DFT results

BInN2 (I-42d, tetragonal) was studied in DFT-r2SCAN (remark: doubtful), where its reciprocal of the direction-averaged inverse hole effective mass equals 0.897 m_0.